First-principles data

With r²SCAN, we obtain for Ni5GeSb (P4/mmm) a number of 5s electrons per antimony atom in filled states of 1.6, an occupied Sb 5s band centre relative to E_F of -10.67 eV, a number of 5p electrons per antimony atom in filled states of 3.6 and an occupied Sb 5p band centre relative to E_F of -4.49 eV. Calculations on BaFe₂IrO₆(O₂) (C2/m) with r2SCAN+U yield a number of 2p electrons per oxygen atom in filled states of 4.9 and an occupied O 2p band centre relative to E_F of -3.79 eV. With r²SCAN, we obtain for EuPdCuP2 (I-4m2) a number of 5d electrons per europium atom in filled states of 1.9, a number of 4f electrons per europium atom in filled states of 6.8, an occupied Eu 4f band centre relative to E_F of -0.37 eV, a number of 4d electrons per palladium atom in filled states of 9.2, an occupied Pd 4d band centre relative to E_F of -3.86 eV and a number of 3d electrons per copper atom in filled states of 9.7. With r²SCAN, we obtain for LaY₂Sn (Cmcm) a number of 5d electrons per lanthanum atom in filled states of 2.0, an occupied La 5d band centre relative to E_F of -1.41 eV, a number of 4f electrons per lanthanum atom in filled states of 0.1, an occupied La 4f band centre relative to E_F of -1.17 eV, a number of 4d electrons per yttrium atom in filled states of 2.0 and an occupied Y 4d band centre relative to E_F of -1.16 eV. Calculations on Ta₂Ru₃Zn (P4/mmm) with r²SCAN yield a number of 5d electrons per tantalum atom in filled states of 3.8, an occupied Ta 5d band centre relative to E_F of -3.86 eV, a number of 4d electrons per ruthenium atom in filled states of 7.4, an occupied Ru 4d band centre relative to E_F of -3.30 eV, a number of 3d electrons per zinc atom in filled states of 10 and an occupied Zn 3d band centre relative to E_F of -7.48 eV. Calculations on Zr₂Fe₃Ga (P6₃/mmc) with r²SCAN yield a number of 4p electrons per gallium atom in filled states of 2.7 and an occupied Ga 4p band centre relative to E_F of -2.99 eV. With r2SCAN+rVV10, we obtain for C₁₄H₂₄O₂ (P2₁) a number of 2p electrons per carbon atom in filled states of 3.0, a barycentre of the filled part of the C 2p band referenced to the valence band edge E_v of -4.18 eV, a number of 1s electrons per hydrogen atom in filled states of 0.7, a barycentre of the filled part of the H 1s band referenced to the valence band edge E_v of -4.56 eV, a number of 2p electrons per oxygen atom in filled states of 4.7 and a barycentre of the filled part of the O 2p band referenced to the valence band edge E_v of -3.12 eV. Calculations on C₂H₈Br₂N₂Zn (Ima2) with r2SCAN+rVV10 yield a number of 2p electrons per nitrogen atom in filled states of 4.1, a barycentre of the filled part of the N 2p band referenced to the valence band edge E_v of -5.41 eV, a number of 1s electrons per hydrogen atom in filled states of 0.6, a barycentre of the filled part of the H 1s band referenced to the valence band edge E_v of -5.53 eV, a number of 3d electrons per zinc atom in filled states of 10 and a barycentre of the filled part of the Zn 3d band referenced to the valence band edge E_v of -5.10 eV.